* monoclinic ZrO2 (P21/c), Au on Zr's site, charge 0, spin 1/2, about C1 symmetry, nucleus: Zr with 7 O at 2.08 to 2.18 Å, 2.08 Å from the atom with the most spin: PBEsol on HSE06 geometries (remark: this charge is never the stable one) CQ(⁹¹Zr) -39.6 MHz, Voronoi spin population of the atom -0.016 electrons